Calculated properties

- Ir2CuO6 [P42/mnm], (100) surface, 6.7 Å film: HISS calculated Eg 0.00 eV
- hexagonal ordered LaAs₀.₅Sb₀.₅ [P6₃/mmc]: WC calculated Eg 0.00 eV
- monoclinic ordered Cd₀.₂₅Zn₀.₇₅Se₀.₂₅Te₀.₇₅ [Cm]: r²SCANh calculated Eg 1.83 eV
- trigonal RbPbTlBr₆ [P312], (112̄0) surface, film thickness 3.8 Å: HSE06 calculated Eg 3.13 eV
- triclinic W₂RuSe₄ [P1̄]: HSE06 calculated Eg 1.09 eV
- TaV3Co2 [Fmm2]: HSEsol calculated Eg 0.00 eV
- orthorhombic Ti₃SiO [Cmcm], (110) surface, film thickness 6.0 Å: PBEsol+DMFT calculated Eg 0.00 eV
- cubic WRu₂Zn [Fm3̄m], (110) surface, film thickness 4.3 Å: BLYP calculated Eg 0.00 eV
- monoclinic NaPSe₃ [C2/m]: revTPSS calculated Eg 1.43 eV
- tetragonal SrMg₂Ir₂ [I4/mmm], (100) surface, film thickness 6.5 Å: HSE06 calculated Eg 0.00 eV
- monoclinic ordered Ba₀.₅Sr₁.₅CuAsO [Pm]: SOGGA11 calculated Eg 0.74 eV
- hexagonal ScCu₂Al₃ [P6/mmm]: HSE06 calculated Eg 0.00 eV